First-principles data

Crystal, Space group, System, Functional, Remark, Result
Zr2ZnSi, C2, "Nb-on-Zr substitution (next to 3 Si and 4 Zn), 1 out of 14", r²SCAN, -, mean density of states in a window of roughly ±0.4 eV centred on E_F 0.582 states/eV per atom
AuCoO2, R-3m, -, GGA-PBEsol, -, volume per atom 10.8 Å^3/atom
Ge5Si2C, Cm, "neutral Ge vacancy (site 2 of 5), 32-atom cell", HSE, -, mean density of states in a window of roughly ±0.4 eV centred on E_F 0.125 states/eV per atom
Cd3Zn3TeS3Se2, Cm, -, r²SCAN, doubtful, hole eff. mass (directional harmonic avg.) 0.320 m₀
(11-20)-oriented TlO3Cl surface, R3m, thickness t = 6.0 Å, HSE, -, E_surf 0.07 J m-2
KLi2Sb, Pmmn, "(100) surface, 14.2 Å film", TASK, -, computed band-gap energy 2.87 eV
CoIr5Cu2Al6, Pm, -, GGA-PBEsol, -, net magnetization 0.04 μB/atom
RuPtO4, P21/c, "neutral B interstitial, 24 atoms/cell", OFR2, -, mean density of states in a window of roughly ±0.4 eV centred on E_F 0.399 states/eV per atom
Ni2SnSb, -, "(010) slab, about 10 Å thick, orientation given in the ordered crystal's axes, with gold in place of the outermost tin", GGA-PBEsol, -, electron work function 4.83 eV
Hf2InN, R3m, "neutral Hf-on-In antisite, 28-atom cell", r2SCAN+D3(BJ)-ATM, -, mean density of states in a window of roughly ±0.4 eV centred on E_F 0.400 states/eV per atom
Ba2PtPd3Ga4, C222, "Si-on-Ga substitution (site 2 of 3), 1 out of 12", HSE, -, ΔE_sub 0.33 eV
(110)-oriented AgCu2Al surface, P4mm, thickness t = 6.5 Å, LDA, doubtful: it includes the strain energy of another functional's geometry, E_surf 1.42 J m-2